We ran r2SCAN ΔSCF on r2SCAN+rVV10 geometries on a surface Zn atom (bonded to 3 O, and to N of the adsorbate; 1.3 Å below the adsorbate-free surface's top heavy atom) beside reacted trisilylamine (split into H8NSi3 (on O and Zn) and H (on Zn)) on (0001) face of wurtzite-structure ZnO after hydroxylation, carrying 5.6 OH bridges per nm² (adsorption density 0.92 nm⁻²) (remark: its lab check passed, but had no case like this; the slab has an unscreened polarization field; the slab's own field lowers the top's lines by roughly 0.2 eV against the substrate's; its calibration, in a metal, may not carry over; other products may be lower) and found that its core-level Zn 2p3/2 binding energy (from the vacuum level of the adsorbate-free surface, calibrated to one measured line) is 1024.49 eV.

We ran rev-vdW-DF2 on BH on Ir(100) (in-plane cell area 1.19 nm²) and found that its work function (7.6 per nm²) is 6.00 eV, its mean Bader charge per adsorbate (7.6 per nm²) is 0.19 e, its work function (10.1 per nm²) is 6.12 eV, its mean Bader charge per adsorbate (10.1 per nm²) is 0.22 e, its work function (13.4 per nm²) is 6.24 eV and its mean Bader charge per adsorbate (13.4 per nm²) is 0.25 e.

When a surface O atom (bonded to 2 Hf, and to Si of the adsorbate; accepting an H bond from O; 0.3 Å below the adsorbate-free surface's top heavy atom) beside intact adsorbed SiF4 on aminated monoclinic HfO2(001), with 3.8 bridging NH2 and 3.8 bridging OH per nm² (coverage 0.95 per nm²) is calculated with PBEsol ΔSCF on r2SCAN+rVV10 geometries (remark: its lab check passed, but had no case like this; the surface is metastable, as it has a lower form), the core-level O 1s binding energy (from the vacuum level of the adsorbate-free surface, calibrated to one measured line) is 535.83 eV and the core-level O 1s binding-energy shift (relative to the substrate's own line) is 1.02 eV.

We ran ωB97X-D3(BJ) on the transition state of the gas-phase protolysis Pt(MeCp)(CH3)3 + CH3SH → Pt(CH3S)(MeCp)(CH3)2 + CH4 (singlet path) and found that its magnitude of the imaginary frequency is 1229 cm-1, its Pt-H distance (additional bond between the two reactants) is 1.86 Å, its Pt-H Mayer bond order (additional bond between the two reactants) is 0.14 and its total Hirshfeld charge on the first reactant's atoms is 0.07 e.

We ran r2SCAN on an O atom (bonded to 2 In and 2 Zn; 2.62 Å from the defect) at an O vacancy (charge 0; the missing O was bonded to 2 In and 2 Zn; nearest metals In at 1.5 Å, Zn at 2.0 Å, In at 2.5 Å, Zn at 2.5 Å and Zn at 3.3 Å) in a-InZnO (In:Zn = 1:5) (remark: such values missed their lab check; a learned potential made the glass; includes a lasting rearrangement of the glass) and found that its quadrupole coupling C_Q of ¹⁷O is 3.51 MHz and its field-gradient asymmetry η is 0.38.

We ran G0W0@ωB97X-D3(BJ)//ωB97X-D3(BJ) on gaseous RuS2 (name: ruthenium disulfide) (remark: not checked against measurements; a ground state's spin is unsure) and found that its binding energy of occupied level 1 (counted from the highest, with levels of like energy grouped) is 8.5 eV, its binding energy of occupied level 2 (counted from the highest, with levels of like energy grouped) is 8.8 eV, its binding energy of occupied level 3 (counted from the highest, with levels of like energy grouped) is 9.2 eV, its binding energy of occupied level 4 (counted from the highest, with levels of like energy grouped) is 9.3 eV, its binding energy of occupied level 5 (counted from the highest, with levels of like energy grouped) is 9.5 eV and its binding energy of occupied level 6 (counted from the highest, with levels of like energy grouped) is 10.1 eV.

We ran r2SCAN on AlP (F-43m) with C on 3.12% of the P sites (7.6×10²⁰ cm⁻³) (periodic array of neutral dopants, at the undoped r2SCAN lattice, no spin-orbit coupling) (remark: not checked against measurements) and found that its Fermi level below the valence band edge is 0.121 eV and its Fermi level below the conduction band edge is 2.043 eV.

We ran LAK on r2SCAN geometries on an O atom (bonded to 2 In and 2 Zn; 2.84 Å from the defect) at an O vacancy holding one H (charge -1; as H on metal; the missing O was bonded to 2 In and 2 Zn; nearest metals Zn at 2.0 Å, In at 2.0 Å, Zn at 2.2 Å, In at 2.4 Å and Zn at 3.1 Å) in amorphous multicomponent oxide with In, Ga and Zn cations in a mole ratio of 5:1:6 (remark: such values missed their lab check; a learned potential made the glass; it may ionize in a larger cell; metals trap two of the electrons, and in HSE06 such forms are almost never as stable as charge +1) and found that its quadrupole coupling C_Q of ¹⁷O is -1.42 MHz.